formula & space group & system & method & remark & result \\
\hline
SiClI$_{3}$_ad → SiI$_{3}$_ad + Cl_ad on TiSi$_{2}$(021) (C49 phase, Si termination, axes b > c > a) & - & - & harmonic transition-state theory on RPBE//rev-vdW-DF2 & the path may rise further; only an estimate, as no saddle converged; further bonds break past the saddle; the reactant is unbound in this method, so this means little & log10 of the forward rate constant in s⁻¹ at 200 °C 7.7; log10 of the forward rate constant in s⁻¹ at 300 °C 8.5; log10 of the forward rate constant in s⁻¹ at 400 °C 9.1 \\
Cu$_{2}$O(100) with bridging OH at an areal density of 5.6/nm², standing in for copper's native oxide & - & (benzene)(1,3-cyclohexadiene)ruthenium adsorbed, in-plane cell area 1.43 nm², pressure of the gas 10 Pa & transition-state theory on HSE06-D3(BJ)//r2SCAN+rVV10 & not checked against measurements & common logarithm of the fraction of sites occupied by the intact molecule at equilibrium at 250 °C, disregarding reactions -4.1 \\
amorphous 1:2:1 indium-gallium-zinc oxide & - & Ga atom (neighbours O at 1.79, 1.80, 1.85 and 1.89 Å; nearest metal Ga at 2.90 Å; 2.4 Å from the defect) at interstitial H (charge +1; as a hydroxyl; nearest metals Ga at 2.4 Å, In at 2.6 Å, In at 2.7 Å, In at 2.9 Å and In at 3.0 Å) & LAK on r2SCAN geometries & such values missed their lab check; a learned potential made the glass & ⁷¹Ga quadrupole coupling C_Q (eQV_zz/h) 19.2 MHz; electric-field-gradient (EFG) asymmetry η 0.35 \\
monoclinic (P21/c) Hf0.5Zr0.5O2 with Mg on 3.12% of the cation sites and compensating vacancies on 1.56% of the O sites & - & clamped to the polar phase's (001) plane at +2% biaxial strain, in its own lowest orientation, one quasi-random Zr16Hf15MgO63 cell & r2SCAN+rVV10 & not checked against measurements & smallest pseudocubic lattice constant 5.136 Å; intermediate pseudo-cubic cell parameter 5.139 Å; longest pseudocubic lattice constant 5.346 Å \\
reaction ScBr$_{2}$(NH$_{2}$)(g) → ScBr(NH$_{2}$)(g) + Br(g) & - & - & B2GP-PLYP-D3(BJ)//ωB97X-D3(BJ) & not checked against measurements & bond cleavage energy at 0 K 4.75 eV \\
Ce-doped orthorhombic Pbcn HfO$_{2}$ with 12.5% of cation sites doped & - & zero stress, one Hf$_{28}$Ce$_{4}$O$_{64}$ special quasirandom structure (SQS) & r2SCAN+rVV10 & - & cell volume normalised by the number of cation sites 36.86 Å^3 \\
half-Heusler MgCuSb & F-43m & - & RPBE + Boltzmann transport with electron-phonon scattering & the same calculation in r2SCAN missed its lab check on Hall coefficients for a constant mean free path & 295 K ordinary Hall coeff. (low field, − for electrons, + for holes) 5.05 ×10⁻¹⁰ m³/C; phonon-limited Hall mobility μ$_{H}$ at 295 K 24 cm²/(V s) \\
reduced-density amorphous InGaZnO$_{4}$ (ρ = 4.75 g cm⁻³) & - & O atom (bonded to 2 In and 1 Ga; to 3 In and 1 Ga without the defect; 3.24 Å from the defect) at an O vacancy holding one H (charge -1; as H on metal; the missing O was bonded to 2 In, 1 Ga and 1 Zn; nearest metals Zn at 2.1 Å, Ga at 2.2 Å, In at 2.6 Å, Ga at 3.2 Å and In at 3.2 Å) & r2SCAN meta-GGA & such values missed their lab check; a learned potential made the glass; it may ionize in a larger cell; metals trap two of the electrons, and in HSE06 such forms are almost never as stable as charge +1; includes a lasting rearrangement of the glass & nuclear quadrupole coupling constant C_Q of ¹⁷O 2.22 MHz; electric-field-gradient (EFG) asymmetry η 0.85 \\
reaction Ti(OH)$_{3}$(OTi(OH)$_{3}$) + H$_{2}$O = 2 Ti(OH)$_{4}$ in aqueous medium & - & pure water as a continuum only, non-dissociated solutes at 1 mol/L & ωB97M-V/SMD//B3LYP-D4 & checked against only a few measurements & free energy of reaction ΔG$_{r}$ (T = 25 °C) 10.6 kJ/mol; E$_{el}$(products) − E$_{el}$(reactants) 41.7 kJ/mol \\
gaseous VF4 & - & - & PBE0-D3(BJ) & - & central-atom-to-ligand V-F distance 1.717 Å; intrinsic atomic orbital charge on the central V 1.80 e; Q$_{Bader}$ of the central V 2.37 e \\
N(CH$_{3}$)$_{2}$/γ-TiAl(110) (Al-terminated) & - & - & RPBE//rev-vdW-DF2 & the same calculation in rev-vdW-DF2 missed its lab check & E$_{form}$ (ref. CH$_{4}$(g), NH$_{3}$(g), H$_{2}$(g)) 1.96 eV \\
rearranged OH-bearing amorphous Al$_{2}$O$_{3}$ surface at an adsorbed HF coverage of 5.4 nm⁻² & - & reaction HF(g) → HF(surface, split or whole), 1.11 nm² surface cell & RPBE//r2SCAN+rVV10 & not checked against measurements; a rebuilt layer, which a real surface needn't reach; one patch of a glass that a learned potential made & cumulative average reaction energy up to this coverage, starting from zero -0.74 eV; incremental reaction energy, averaged from 3.6 per nm² up to this coverage -0.17 eV \\
CH$_{4}$ adsorbed on germanium (100)-(2×1) terminated with one H per dimer atom & - & undissociated, 0.78 molecules/nm² & ωB97M-V//r2SCAN+rVV10 & not checked against measurements & ΔE$_{ads}$ (negative means binding) -0.17 eV \\
Ru & P6$_{3}$/mmc, hexagonal & P at a vacancy trap site & r2SCAN+rVV10 on rescaled r2SCAN geometries & not checked against measurements; the small cell strains the interstitial, raising its energy & log₁₀(N$_{vac}$/N$_{host}$) for a trapped P fraction of 0.5 at T = 100 °C -84.7; log₁₀(N$_{vac}$/N$_{host}$) for a trapped P fraction of 0.5 at T = 400 °C -47.8; log₁₀(N$_{vac}$/N$_{host}$) for a trapped P fraction of 0.5 at T = 800 °C -30.7 \\
gas-phase dissociative ionization e⁻ + GaMeBr2 → GaMeBr⁺ + Br + 2 e⁻ & - & - & B2GP-PLYP-D3(BJ)//ωB97X-D3(BJ) & not checked against measurements & thermochemical threshold E$_{th}$(0 K) 10.60 eV \\
elementary step Al(C$_{2}$H$_{5}$)Cl$_{2}$* → Al(C$_{2}$H$_{5}$)Cl* + Cl* at the Al/Sc-terminated (111) surface of Al$_{3}$Sc & - & - & RPBE//rev-vdW-DF2 & this method puts whole depositions too far uphill & energy change of the surface reaction, each species adsorbed on its own -0.26 eV \\
clean AlAs(001) with the c(4×4)β reconstruction & - & reaction 2 As (top layer) → As2(g) + a dimer vacancy (desorption of a group V dimer) at the two atoms of one dimer (bare As and bare As), the block's central dimer, A$_{cell}$ = 1.28 nm² & rev-vdW-DF2//r2SCAN+rVV10 & not checked against measurements; for the first to leave a perfect terrace & E$_{rxn}$ to fully separated products 4.18 eV \\
the gas-phase ion-pair formation e⁻ + Mg(OH)(OiPr) → Mg(OiPr)⁺ (rearranged) + OH⁻ + e⁻ & - & - & r2SCAN-D4//ωB97X-D3(BJ) & not checked against measurements & thermochemical threshold E$_{th}$(0 K) 9.94 eV \\
displacement of H$_{2}$O from [Ga(H$_{2}$O)$_{6}$]³⁺ by C$_{3}$H$_{4}$N$_{2}$ to form [Ga(C$_{3}$H$_{4}$N$_{2}$)(H$_{2}$O)$_{5}$]³⁺ in aqueous solution & - & ligand, in any protonation state: pyrazole & ωB97M-V/SMD//B3LYP-D4 with no outer waters & this method missed its lab check; the method's mean absolute error on like measurements is 8.1 log units & base-10 logarithm of the binding constant K at 25 °C 3.4; Δ$_{r}$G° at 25 °C -19.2 kJ/mol \\
gas-phase reaction cyclo[C(CH3)(SiCl3)CHCHCHCH] → MeCp + SiCl3 & - & - & a collision-limit estimate on ωB97M-V//PBE0-D3(BJ) with Lindemann falloff & not checked against measurements & log10 of the upper-bound rate coefficient in s⁻¹ (300 °C, 100 Pa N$_{2}$ buffer gas) -7.0 \\
gas-phase formation of MoO$_{2}$ClF and HF from MoO$_{2}$F$_{2}$ and HCl by protonolysis & - & - & ωB97M-V//ωB97X-D3(BJ) & this method missed its lab check on activation energies & enthalpy of activation at 298 K (singlet pathway, from separated reactants) 38.8 kJ/mol \\
alpha-Si3N4 & P31c & Na on Si's site, on the 6c site with 4 N neighbours at a mean 1.74 Å & G0W0 from r2SCAN + r2SCAN relaxation energies & the host's gap may be too narrow; not converged with the cell's size; not checked against measurements & acceptor ionization energy (0/-) 1.27 eV; (-/2-) double acceptor level above the valence band 3.80 eV \\
zinc-blende InSb & F-43m & interstitial Zn & HSE06 hybrid DFT & a lower state may be missing; a charge may not be stable; a further charge may be stable; this method missed its lab check & highest stable charge state 2 e \\
hexagonal close-packed Tl & - & r2SCAN-relaxed structure & r2SCAN with spin–orbit coupling + Boltzmann transport with a constant mean free path & not checked against measurements & orbital contribution to the transverse MR ratio (3-axis avg., B·λ = 100 T·nm) 0.62 %; orbital contribution to the transverse MR ratio (3-axis avg., B·λ = 1000 T·nm) 19 %; orbital contribution to the longitudinal magnetoresistance at Bλ = 100 T nm, averaged over x, y and z 0.23 %; orbital contribution to the longitudinal magnetoresistance at Bλ = 1000 T nm, averaged over x, y and z 8.4 % \\